DFT results

According to r2SCAN+rVV10 shifted to the HSE06 gap, BiBr6KRb2 in No. 14 has a direct absorption edge (α = 1 μm⁻¹) of 4.48 eV, a theoretical excess of the optical onset over the energy gap of 0.07 eV, a direct absorption edge (α = 10 μm⁻¹) of 4.57 eV, a direct absorption coefficient at 589 nm of 0.00 per μm and a photovoltaic efficiency limit of a 0.5 μm film from direct optical transitions of 0.0 %.
According to r2SCAN+rVV10 shifted to the HSE06 gap, C8H11FeO5 in P21/m has a direct absorption edge (α = 1 μm⁻¹) of 3.65 eV, a theoretical excess of the optical onset over the energy gap of 0.02 eV, a direct absorption edge (α = 10 μm⁻¹) of 3.91 eV, a direct absorption coefficient at 589 nm of 0.00 per μm and a photovoltaic efficiency limit of a 0.5 μm film from direct optical transitions of 0.7 %.
According to r2SCAN shifted to the HSE06 gap, Ge2Na4S6Sn in No. 5 has a direct absorption edge (α = 1 μm⁻¹) of 2.79 eV, a theoretical excess of the optical onset over the energy gap of 0.13 eV, a direct absorption edge (α = 10 μm⁻¹) of 2.94 eV, a direct absorption coefficient at 589 nm of 0.00 per μm and a photovoltaic efficiency limit of a 0.5 μm film from direct optical transitions of 6.7 %.
According to r2SCAN+U shifted to the HSE06 gap, Y3FeO6 in Cmc21 has a direct absorption edge (α = 1 μm⁻¹) of 4.76 eV, a theoretical excess of the optical onset over the energy gap of 0.43 eV, a direct absorption edge (α = 10 μm⁻¹) of 4.98 eV, a direct absorption coefficient at 589 nm of 0.00 per μm and a photovoltaic efficiency limit of a 0.5 μm film from direct optical transitions of 0.0 %.
According to r2SCAN+U+rVV10 shifted to the HSE06 gap, FeScO2Cl2 in Pmm2 has a direct absorption edge (α = 1 μm⁻¹) of 3.50 eV, a theoretical excess of the optical onset over the energy gap of 0.07 eV, a direct absorption edge (α = 10 μm⁻¹) of 3.82 eV, a direct absorption coefficient at 589 nm of 0.00 per μm and a photovoltaic efficiency limit of a 0.5 μm film from direct optical transitions of 1.3 %.
At the r2SCAN shifted to the HSE06 gap level, BiGaO3 in P21/c shows a direct absorption edge (α = 1 μm⁻¹) of 4.40 eV, a theoretical excess of the optical onset over the energy gap of 0.10 eV, a direct absorption edge (α = 10 μm⁻¹) of 4.60 eV, a direct absorption coefficient at 589 nm of 0.00 per μm and a photovoltaic efficiency limit of a 0.5 μm film from direct optical transitions of 0.0 %.
At the r2SCAN+rVV10 shifted to the HSE06 gap level, FrGdS3Zn in No. 63 shows a direct absorption edge (α = 1 μm⁻¹) of 3.76 eV, a theoretical excess of the optical onset over the energy gap of 0.13 eV, a direct absorption edge (α = 10 μm⁻¹) of 4.01 eV, a direct absorption coefficient at 589 nm of 0.00 per μm and a photovoltaic efficiency limit of a 0.5 μm film from direct optical transitions of 0.4 %.
At the r2SCAN+rVV10 shifted to the HSE06 gap level, RbScIn2Br6 in R-3 shows a direct absorption edge (α = 1 μm⁻¹) of 3.69 eV, a theoretical excess of the optical onset over the energy gap of 0.06 eV, a direct absorption edge (α = 10 μm⁻¹) of 3.80 eV, a direct absorption coefficient at 589 nm of 0.00 per μm and a photovoltaic efficiency limit of a 0.5 μm film from direct optical transitions of 0.6 %.
At the r2SCAN+rVV10 shifted to the HSE06 gap level, C26H38Cl2N2O4Ru2 in No. 2 shows a direct absorption edge (α = 1 μm⁻¹) of 3.34 eV, a theoretical excess of the optical onset over the energy gap of 0.02 eV, a direct absorption edge (α = 10 μm⁻¹) of 4.55 eV, a direct absorption coefficient at 589 nm of 0.00 per μm and a photovoltaic efficiency limit of a 0.5 μm film from direct optical transitions of 1.5 %.
At the r2SCAN+rVV10 shifted to the HSE06 gap level, Cl2Cu2IK in No. 11 shows a direct absorption edge (α = 1 μm⁻¹) of 3.80 eV, a theoretical excess of the optical onset over the energy gap of 0.28 eV, a direct absorption edge (α = 10 μm⁻¹) of 4.33 eV, a direct absorption coefficient at 589 nm of 0.00 per μm and a photovoltaic efficiency limit of a 0.5 μm film from direct optical transitions of 0.5 %.
According to r2SCAN+rVV10 shifted to the HSE06 gap, C13H18N2O2S in No. 2 has a direct absorption edge (α = 1 μm⁻¹) of 4.68 eV, a theoretical excess of the optical onset over the energy gap of 0.05 eV, a direct absorption edge (α = 10 μm⁻¹) of 4.83 eV, a direct absorption coefficient at 589 nm of 0.00 per μm and a photovoltaic efficiency limit of a 0.5 μm film from direct optical transitions of 0.0 %.
According to r2SCAN shifted to the HSE06 gap, AuLiO6Sr3 in No. 167 has a direct absorption edge (α = 1 μm⁻¹) of 4.00 eV, a theoretical excess of the optical onset over the energy gap of 0.22 eV, a direct absorption edge (α = 10 μm⁻¹) of 4.21 eV, a direct absorption coefficient at 589 nm of 0.00 per μm and a photovoltaic efficiency limit of a 0.5 μm film from direct optical transitions of 0.0 %.
At the r2SCAN+rVV10 shifted to the HSE06 gap level, C13H8N2O5 in P-1 shows a direct absorption edge (α = 1 μm⁻¹) of 3.79 eV, a theoretical excess of the optical onset over the energy gap of 0.02 eV, a direct absorption edge (α = 10 μm⁻¹) of 4.26 eV, a direct absorption coefficient at 589 nm of 0.00 per μm and a photovoltaic efficiency limit of a 0.5 μm film from direct optical transitions of 0.3 %.
According to r2SCAN shifted to the HSE06 gap, Ag2F4Pb in No. 141 has a direct absorption edge (α = 1 μm⁻¹) of 4.24 eV, a theoretical excess of the optical onset over the energy gap of 0.29 eV, a direct absorption edge (α = 10 μm⁻¹) of 4.39 eV, a direct absorption coefficient at 589 nm of 0.00 per μm and a photovoltaic efficiency limit of a 0.5 μm film from direct optical transitions of 0.0 %.
At the r2SCAN+rVV10 shifted to the HSE06 gap level, C3H6NNaO4 in No. 14 shows a direct absorption edge (α = 1 μm⁻¹) of 5.00 eV, a theoretical excess of the optical onset over the energy gap of 0.01 eV, a direct absorption edge (α = 10 μm⁻¹) of 5.06 eV, a direct absorption coefficient at 589 nm of 0.00 per μm and a photovoltaic efficiency limit of a 0.5 μm film from direct optical transitions of 0.0 %.
According to r2SCAN+rVV10 shifted to the HSE06 gap, BF4ISn in No. 12 has a direct absorption edge (α = 1 μm⁻¹) of 4.33 eV, a theoretical excess of the optical onset over the energy gap of 0.26 eV, a direct absorption edge (α = 10 μm⁻¹) of 4.72 eV, a direct absorption coefficient at 589 nm of 0.00 per μm and a photovoltaic efficiency limit of a 0.5 μm film from direct optical transitions of 0.0 %.
At the r2SCAN shifted to the HSE06 gap level, K2CuCr2O8·2H2O in P-1 shows a direct absorption edge (α = 1 μm⁻¹) of 3.82 eV, a theoretical excess of the optical onset over the energy gap of 0.01 eV, a direct absorption edge (α = 10 μm⁻¹) of 4.88 eV, a direct absorption coefficient at 589 nm of 0.00 per μm and a photovoltaic efficiency limit of a 0.5 μm film from direct optical transitions of 0.1 %.
According to r2SCAN+rVV10 shifted to the HSE06 gap, C8H9F8N4NiSb in No. 129 has a direct absorption edge (α = 1 μm⁻¹) of 3.86 eV, a theoretical excess of the optical onset over the energy gap of 0.20 eV, a direct absorption edge (α = 10 μm⁻¹) of 4.72 eV, a direct absorption coefficient at 589 nm of 0.00 per μm and a photovoltaic efficiency limit of a 0.5 μm film from direct optical transitions of 0.2 %.
According to r2SCAN+rVV10 shifted to the HSE06 gap, NaMgPuCl6 in P-31c has a direct absorption edge (α = 1 μm⁻¹) of 5.86 eV, a theoretical excess of the optical onset over the energy gap of 2.22 eV, a direct absorption edge (α = 10 μm⁻¹) of 6.14 eV, a direct absorption coefficient at 589 nm of 0.00 per μm and a photovoltaic efficiency limit of a 0.5 μm film from direct optical transitions of 0.1 %.
According to r2SCAN+rVV10 shifted to the HSE06 gap, RbSrNpCl6 in P-31c has a direct absorption edge (α = 1 μm⁻¹) of 5.17 eV, a theoretical excess of the optical onset over the energy gap of 1.29 eV, a direct absorption edge (α = 10 μm⁻¹) of 5.26 eV, a direct absorption coefficient at 589 nm of 0.00 per μm and a photovoltaic efficiency limit of a 0.5 μm film from direct optical transitions of 0.0 %.
According to r2SCAN+U shifted to the HSE06 gap, NaPb2VF8 in P-1 has a direct absorption edge (α = 1 μm⁻¹) of 5.52 eV, a theoretical excess of the optical onset over the energy gap of 1.87 eV, a direct absorption edge (α = 10 μm⁻¹) of 7.14 eV, a direct absorption coefficient at 589 nm of 0.00 per μm and a photovoltaic efficiency limit of a 0.5 μm film from direct optical transitions of 0.0 %.
At the r2SCAN shifted to the HSE06 gap + spin-orbit coupling level, H2I2O3Pb3 in No. 12 shows a direct absorption edge (α = 1 μm⁻¹) of 3.12 eV, a theoretical excess of the optical onset over the energy gap of 0.22 eV, a direct absorption edge (α = 10 μm⁻¹) of 3.36 eV, a direct absorption coefficient at 589 nm of 0.00 per μm and a photovoltaic efficiency limit of a 0.5 μm film from direct optical transitions of 3.0 %.
According to r2SCAN shifted to the HSE06 gap, F6FrLiSn in No. 149 has a direct absorption edge (α = 1 μm⁻¹) of 7.55 eV, a theoretical excess of the optical onset over the energy gap of 0.16 eV, a direct absorption edge (α = 10 μm⁻¹) of 8.24 eV, a direct absorption coefficient at 589 nm of 0.00 per μm and a photovoltaic efficiency limit of a 0.5 μm film from direct optical transitions of 0.0 %.
At the r2SCAN+rVV10 shifted to the HSE06 gap level, bis(methylammonium) hexafluorosilicate in No. 58 shows a direct absorption edge (α = 1 μm⁻¹) of 9.70 eV, a theoretical excess of the optical onset over the energy gap of 0.41 eV, a direct absorption edge (α = 10 μm⁻¹) of 10.29 eV, a direct absorption coefficient at 589 nm of 0.00 per μm and a photovoltaic efficiency limit of a 0.5 μm film from direct optical transitions of 0.0 %.